Simulation summary

monoclinic hafnium oxide (space group P2₁/c, no. 14), complex of Hf-site Nb and Hf-site Zr, charge -1, spin 1, about C1 symmetry, nucleus: Hf with 7 O at 2.04 to 2.26 Å, 3.41 Å from the atom with the most spin by PBEsol on HSE06 geometries → net spin on the atom (in its Voronoi cell) 0.018 electrons